Computed values

HSE06 hybrid DFT gives O-site C in 3R-AgRhO2 (remark: further charges may be stable) a transition level above valence band (0/-1) of 1.26 eV, a transition level below conduction band (0/-1) of 0.85 eV, a transition level above valence band (-1/-2) of 1.81 eV and a transition level below conduction band (-1/-2) of 0.30 eV.
r2SCAN meta-GGA predicts that the (110) surface of ZrAs [Fm-3m] (ending in half a plane of ZrAs over ZrAs) has a surface energy of 1.08 J/m2.